With r²SCAN on HSE06 geometries, we obtain for Pt on Si's site next to Sn on Si's site in diamond cubic Si (space group Fd-3m) (charge -1, spin 1/2, about C1 symmetry, nucleus: Si with 1 Pt at 2.31 Å and 3 Si at 2.33 to 2.37 Å, 2.31 Å from the atom with the most spin) (remark: sensitive to the k-mesh; rough, as it's sensitive to the k-mesh; the isotropic part lacks core polarization) an isotropic hyperfine constant a(²⁹Si) of -107 MHz and a ²⁹Si dipolar hyperfine coupling T (A∥ = a_iso + 2T) of -17.7 MHz. Calculations on a substitutional Cd impurity at the Si site in beta-Si3N4 (space group No. 176) (charge 0, spin 1, about Cs symmetry, nucleus: Si with 4 N at 1.71 to 1.73 Å, 1.73 Å from the atom with the most spin, mean of 3 alike) with HSE06 (remark: the isotropic part lacks core polarization) yield an isotropic hyperfine constant a(²⁹Si) of 13.7 MHz and a ²⁹Si dipolar hyperfine coupling T (A∥ = a_iso + 2T) of 0.19 MHz. Calculations on antisite Si on the Hf sublattice next to antisite Si on the Hf sublattice in zircon-type HfSiO4 (charge +3, spin 3/2, about C1 symmetry, nucleus: Si with 4 O at 1.60 to 1.67 Å, part of the defect, 4.03 Å from the atom with the most spin) with PBEsol on HSE06 geometries (remark: the isotropic part lacks core polarization) yield an isotropic hyperfine constant a(²⁹Si) of 0.19 MHz and a ²⁹Si dipolar hyperfine coupling T (A∥ = a_iso + 2T) of -0.14 MHz. With r²SCAN on HSE06 geometries, we obtain for a substitutional Cl impurity at the C site next to a substitutional N impurity at the C site in 4H-SiC (space group No. 186) (4H polytype, charge +1, spin 1/2, on the hexagonal site of C and the hexagonal site of C, about C1 symmetry, nucleus: Si with 3 C at 1.83 Å, 1 Cl at 2.43 Å and 2 Si at 2.64 Å, with the most spin) (remark: the isotropic part lacks core polarization) an isotropic hyperfine constant a(²⁹Si) of -110 MHz and a ²⁹Si dipolar hyperfine coupling T (A∥ = a_iso + 2T) of -43.0 MHz. Calculations on a substitutional Sn impurity at the Si site next to a Cu interstitial defect in quartz (SiO2) (space group No. 154) (charge +2, spin 1/2, about C1 symmetry, nucleus: Si with 4 O at 1.57 to 1.68 Å, 2.75 Å from the atom with the most spin) with PBEsol on HSE06 geometries (remark: the isotropic part lacks core polarization) yield an isotropic hyperfine constant a(²⁹Si) of 4.67 MHz and a ²⁹Si dipolar hyperfine coupling T (A∥ = a_iso + 2T) of -0.41 MHz. With DD-PBE0 on HSE06 geometries, we obtain for an oxygen divacancy in zircon (ZrSiO4) (charge -3, spin 1/2, about C1 symmetry, nucleus: Si with 3 O at 1.70 to 1.73 Å, 2.75 Å from the atom with the most spin) (remark: the isotropic part lacks core polarization) an isotropic hyperfine constant a(²⁹Si) of 62.2 MHz and a ²⁹Si dipolar hyperfine coupling T (A∥ = a_iso + 2T) of -6.46 MHz. With HSE06, we obtain for a substitutional Si impurity at the Hf site next to a substitutional Si impurity at the Hf site in HfO2 (hafnium oxide) (space group No. 29) (charge +1, spin 1/2, about C1 symmetry, nucleus: Si with 4 O at 1.64 to 1.67 Å, part of the defect, 2.84 Å from the atom with the most spin) (remark: a lower, rearranged state exists; the electron may be partly the host's own; the isotropic part lacks core polarization) an isotropic hyperfine constant a(²⁹Si) of 3.27 MHz and a ²⁹Si dipolar hyperfine coupling T (A∥ = a_iso + 2T) of -0.34 MHz. With r²SCAN on HSE06 geometries, we obtain for a substitutional Mn impurity at the Si site in sinoite (Si2N2O) (charge -2, spin 5/2, about C1 symmetry, nucleus: Si with 1 O at 1.64 Å and 3 N at 1.64 to 1.75 Å, 3.0 Å from the atom with the most spin) (remark: the isotropic part lacks core polarization) an isotropic hyperfine constant a(²⁹Si) of -4.31 MHz and a ²⁹Si dipolar hyperfine coupling T (A∥ = a_iso + 2T) of -0.52 MHz.